Simulation summary

## Cd4SSe2Te in #160
SOGGA11 results
density of states N(E) averaged over approximately EF ± 0.2 eV: 0.122 states/eV per atom

## infinite-layer CaCuO2, +3% biaxial strain in the (100) plane
LDA results
density of states N(E) averaged over approximately EF ± 0.2 eV: 0.172 states/eV per atom
mean magnitude of the group velocity on the Fermi surface: 6.782 10⁵ m/s
strain energy Es: 14.86 meV per atom
mean in-plane stress σ∥ (positive = tensile): 6.737 GPa

## Sc3NiCu2 in #65, at 2 GPa
LDA results
density of states N(E) averaged over approximately EF ± 0.2 eV: 0.707 states/eV per atom

## V2In2N in #166
r2SCAN+SOC results
density of states N(E) averaged over approximately EF ± 0.2 eV: 0.653 states/eV per atom

## B2 MnPd in Pm-3m
PBEsol results
remark: not the ground state
density of states N(E) averaged over approximately EF ± 0.2 eV: 0.584 states/eV per atom
spin polarization near the Fermi level: -54.98 %
maximum atom-resolved spin moment: 3.949 μB
experiment: MnPd (CuAuI type, P4/mmm): ordered moment 4.4 μB (for Mn, 298 K, neutron diffraction)

## Hf8CN in #225
PBEsol results
density of states N(E) averaged over approximately EF ± 0.2 eV: 1.030 states/eV per atom
G_VRH: 81.82 GPa
Hill-averaged Young's modulus: 208.3 GPa
C11: 251.0 GPa
C12: 103.9 GPa
C44: 87.83 GPa

## ordered GaP0.5Sb0.5 in #160
r2SCAN+SOC results
density of states N(E) averaged over approximately EF ± 0.2 eV: 0.017 states/eV per atom

## Sc4InSnC2 in #187
HSE06 results
density of states N(E) averaged over approximately EF ± 0.2 eV: 0.202 states/eV per atom

## ScIrGa in #187
HSEsol+SOC results
density of states N(E) averaged over approximately EF ± 0.2 eV: 0.369 states/eV per atom
mean magnitude of the group velocity on the Fermi surface: 6.332 10⁵ m/s

## Mg4RhAg in #123, at 4.5 GPa
PBEsol+SOC results
density of states N(E) averaged over approximately EF ± 0.2 eV: 0.281 states/eV per atom

## hexagonal Sc3In
HISS results
density of states N(E) averaged over approximately EF ± 0.2 eV: 1.115 states/eV per atom

## MAX-phase Nb2GeC
LAK results
density of states N(E) averaged over approximately EF ± 0.2 eV: 0.326 states/eV per atom

## TiNbVW in #216, -1.5% biaxial strain in the (001) plane
r²SCAN results
density of states N(E) averaged over approximately EF ± 0.2 eV: 1.570 states/eV per atom
mean magnitude of the group velocity on the Fermi surface: 3.911 10⁵ m/s
strain energy Es: 5.478 meV per atom
mean in-plane stress σ∥ (positive = tensile): -3.886 GPa

## NbZn in #11
AM05 results
density of states N(E) averaged over approximately EF ± 0.2 eV: 0.648 states/eV per atom

## Sr2RuGa in #160, +1.5% biaxial strain in the (0001) plane
r²SCAN results
density of states N(E) averaged over approximately EF ± 0.2 eV: 0.804 states/eV per atom
mean magnitude of the group velocity on the Fermi surface: 3.821 10⁵ m/s
strain energy Es: 4.995 meV per atom
mean in-plane stress σ∥ (positive = tensile): 1.532 GPa

## BaAuGa2Si in #107
HSE06 results
density of states N(E) averaged over approximately EF ± 0.2 eV: 0.352 states/eV per atom